Calculated properties

According to rev-vdW-DF2, the reaction Rh(C2H4)2(acac)* → Rh(C2H4)(acac)* + C2H4* on Rh(111) precovered with 1.3 acac per nm² (1.57 nm² cell, acac: acetylacetonate) (remark: DFT didn't follow the whole path) has a Rh-C distance in the transition state (breaking bond) of 2.96 Å, a magnitude of the transition state's imaginary frequency (rigid slab) of 104 cm-1, a net Bader charge on the adsorbate in the transition state of -0.33 e and a zero-point correction to the forward barrier of -0.10 eV. At the r²SCAN level, the S_As–Sn_Ga pair in gallium(III) arsenide (in the q = 0 charge state) (remark: such values missed their lab check; one k-point can split like atoms by about 0.3 eV) shows an initial-state As 3d binding-energy shift from the perfect crystal (mean over 3 atoms 3.8 Å from the defect's centre) of -0.16 eV, an initial-state As 3d binding-energy shift from the perfect crystal (mean over 2 atoms 4.0 Å from the defect's centre) of 0.10 eV and an initial-state As 3d binding-energy shift from the perfect crystal (mean over 3 atoms 4.4 Å from the defect's centre) of -0.03 eV. At the r2SCAN+rVV10 level, WF6 adsorbed on β-Si3N4(0001) with 6.0 Cl and 6.0 NH per nm² (coverage 0.67 per nm², intact) (remark: not checked against measurements; at best metastable, as a reacted form is lower in r2SCAN+rVV10) shows an adsorption energy (negative if bound) of -0.24 eV. According to LAK on r2SCAN geometries, a Zn atom (bonded to 4 O; 4.00 Å from the defect) at an O vacancy holding one H (charge -1; as H on metal; the missing O was bonded to 2 Ga and 1 Zn; nearest metals Ga at 1.6 Å, Ga at 1.6 Å, Zn at 2.3 Å, Ga at 2.9 Å and Ga at 3.1 Å) in a-Ga-Zn-O (cation ratio Ga:Zn = 5:1) (remark: such values missed their lab check; a learned potential made the glass; metals trap two of the electrons) has a quadrupole coupling C_Q of ⁶⁷Zn of -15.7 MHz. According to rev-vdW-DF2, Pd_4 on a bare (110)-oriented rutile TiO2 substrate (without surface reaction) (remark: the same calculation in r2SCAN+rVV10 missed its lab check; depends on the slab's thickness) has an energy of the heaped or upright form less the flat-lying form of 0.08 eV. According to CCSD(T)//ωB97X-D3(BJ), the gas-phase dissociation SiCpMe3 → SiCpMe2 + CH3 (remark: not checked against measurements) has a bond dissociation energy at 0 K of 3.92 eV. At the HSE level, the Ta_Sn–Zn_Sn pair in rutile stannic oxide in P4_2/mnm (charge state +1, total spin 1, approximate point group C1) shows a net spin on all the O atoms of 2.04 electrons, a net spin on all the Sn atoms of -0.03 electrons, a net spin on all the Ta atoms of 0.00 electrons and a net spin on all the Zn atoms of 0.00 electrons. At the HSE level, the C_O–P_Si pair in α-quartz silicon dioxide (overall spin moment 1 μB when the defect charge is +2, 2 μB when it is +1, metastable arrangement when it is +1) (remark: one charge is never the lowest (negative U); it has rearranged away from the named sites; a lower electronic state was found; the pair isn't bound at some charges; the carrier changes its orbital on the way; one vibration describes it poorly; such barriers missed their lab check, and real ones can be far lower) shows a Marcus capture barrier (electron capture at charge +2) of 0.37 eV, a classical capture barrier from the configuration-coordinate curves (hole capture at charge +1) of 0.85 eV and a Marcus capture barrier (hole capture at charge +1) of 0.10 eV. According to r2SCAN+rVV10, the etch step (*Si)SiF3 + Cl2(g) → *SiCl + SiClF3(g) (Cl2 breaking the last Si-Si back bond; once the site has reacted with 2 F2) on F-Si(111) surface with each top Si atom singly terminated (in-plane cell area of 1.15 nm²) (remark: not checked against measurements; an adsorbed atom starts beneath the surface; may include the relief of strain in an etched pit) has a reaction energy (from the separated reactants to the separated products) of -3.43 eV. At the LAK ΔSCF on r2SCAN geometries level, the nearest metal to an H on metal at an O vacancy holding one H (charge +1) in non-crystalline In–Ga–Zn oxide with [In]:[Ga]:[Zn] = 1:4:1 (remark: not checked against measurements; a learned potential made the glass) shows a scatter (1σ) of the core-level Ga 2p binding-energy shift (over 21 sites where that is Ga) of 0.31 eV. At the rev-vdW-DF2//r2SCAN+rVV10 level, the reaction GaCl(g) + NH2* → NH(GaHCl)* (insertion in a surface bond) at a surface In atom on InN(0001) with co-adsorbed H on surrounding sites (θ_H = 0.75 ML, neighbouring In site occupied by H, cell area 1.30 nm²) (remark: not checked against measurements; other bonds change too; the surface rearranged as it relaxed) shows an activation barrier (from the start of the path) of 2.78 eV, a transition-state energy (relative to the separated reactants) of 1.19 eV and a reverse barrier of 1.89 eV. According to r2SCAN-D4/SMD//B3LYP-D4 with no outer waters, the aqueous conversion of [La(NO3)(OH)(H2O)6]⁺ (distorted dodecahedral, singlet, ligand bound by 1 O) to [La(NO3)(OH)(H2O)5]⁺ (dodecahedral, singlet, ligand bound by 2 O) (balanced by liquid water; ligand, in any protonation state: nitrate) (remark: not checked against measurements) has a standard Gibbs energy change at 25 °C of -10.5 kJ/mol. According to r2SCAN with HSE06 band edges, Pd on In's site in InAl7N8 in Cm (an ordered alloy) (remark: less sure for a partly filled d or f shell; a charge may not be stable; an unsure finite-size correction; the host's gap may be too narrow) has a transition level above valence band (-2/-3) of 4.32 eV and a transition level below conduction band (-2/-3) of 0.21 eV. At the transition-state theory with Eckart tunneling on PW6B95-D3(BJ)//ωB97X-D3(BJ) level, the gas-phase abstraction MoH2(EtCp)2 + CH3 → MoH2(cyclo[C(CH2CH2)CHCHCHCH])(EtCp) + CH4 (remark: not checked against measurements) shows a log10 of the rate constant in cm³ molecule⁻¹ s⁻¹ (100 °C, high-pressure limit) of -19.2, a log10 of the rate constant in cm³ molecule⁻¹ s⁻¹ (200 °C, high-pressure limit) of -18.2, a log10 of the rate constant in cm³ molecule⁻¹ s⁻¹ (300 °C, high-pressure limit) of -17.4 and a log10 of the rate constant in cm³ molecule⁻¹ s⁻¹ (400 °C, high-pressure limit) of -16.8. At the optB86b-vdW on r2SCAN geometries level, the point defect Cd_Al in purple gold in Fm-3m (chemical potentials bounded by the elemental phases or spontaneous vacancy formation, competing compounds not considered) (remark: not checked against measurements) shows a solution energy (Au-rich, Cd from bulk Cd) of 0.07 eV and a solution energy (Al-rich, Cd from bulk Cd) of 0.73 eV. At the GGA-PBEsol level, interstitial B at the Σ5 (310)[001] symmetric tilt grain boundary in fluorite CoSi2 (solute coverage 1.12 atoms/nm²) (remark: not checked against measurements; a lower structure may exist) shows a segregation energy from the same sort of site in bulk CoSi2 (negative if bound) (most stable site) of -0.88 eV.